We ran B1WC on chalcopyrite zinc tin phosphide [I-42d] and found that its theoretical bandgap energy is 1.67 eV. Experimentally, ZnSnP2 (I-42d) has a band gap of 1.45 eV (chalcopyrite).
When Mn2 V1 [I4/mmm] is calculated with DFT (PBEsol), the ΔHf is -0.14 eV atom⁻¹.
When Ga1 Nb2 Sb3 [P-4m2] is calculated with HISS (remark: without LO-TO splitting), the ω_max(Γ) is 264 1/cm.
When 9R-barium metasilicate (-4.5% [1-100] uniaxial strain) is calculated with r2SCAN+D4, the total energy per atom referenced to zero strain is 19.83 meV atom⁻¹ and the uniaxial normal stress (compression negative) is -12.31 GPa.